Th2OsZn in P21/m
functional: r²SCAN
shortest Os–Zn bond length: 2.86 angstrom
shortest Th–Os bond length: 2.86 angstrom